Simulation summary

At the EAM (force field) level, Ta2Co in I4/mcm (+2% biaxial strain in the (001) plane) shows an energy relative to the unstrained structure of 10.63 meV atom⁻¹ and a mean biaxial stress (tension positive) of 5.487 GPa.
At the rev-vdW-DF2 level, 1T-NiTe2 in P-3m1, #164 shows a lattice parameter a of 3.863 Å, a c-axis length of 5.256 Å, a ρ_calc of 7.672 g/cm³ and an average nearest-neighbor distance of 2.591 Å. When it is measured, a = 3.869, c = 5.308 Å (melonite, cadmium iodide type) and the density is 7.74 g/cm³ (CdI2 type, X-ray density, X-ray powder diffraction).
At the DFT-PBEsol level, monoclinic Mg3Zn3Ga4N8 in C2, #5 (fixed Mg3Zn3Al4N8 cell) shows a hole effective mass (harmonic mean over directions) of 1.145 m_0.
According to SCAN, WReS2Se2 in P-6m2 has a total magnetic moment per atom of 0.10 μ_B/atom.
At the PET-OMat-S+D3(BJ) (machine-learned potential) level, Sc3InAlN5 in R3m (+3% biaxial strain in the (0001) plane, other dimensions held) shows an energy relative to the unstrained structure of 29.30 meV atom⁻¹ and a mean biaxial stress (tension positive) of 13.51 GPa.
According to DFT-PBE, hexagonal IrCu in P-6m2, #187 (+2.25% equibiaxial strain in (0001), other strain components zero) (remark: without LO-TO splitting) has a highest optical phonon frequency at Γ of 221 1/cm.
According to DFT-r2SCAN, rhombohedral SnZrO3 in R3m, #160 (+0.5% isotropic strain within the (0001) plane) has an ε_s of 23.0.
According to PET-MAD-S 1.6 (machine-learned potential), rhombohedral Zr3Si3N8 in R3, #146 has a lowest Γ-point phonon frequency excluding acoustic modes (imaginary reported as negative) of 110.5 1/cm.